| Formula | Symmetry | System | Functional | Result |
|---|---|---|---|---|
| Ag2NiSn | Pmn21 | -2.4% biaxial strain in the (010) plane | GGA-PBEsol | cell volume per atom 15.9 A^3/atom |
| monoclinic CoIrSi2 | P21 | - | GGA-PBEsol | E_f -0.67 eV atom⁻¹ |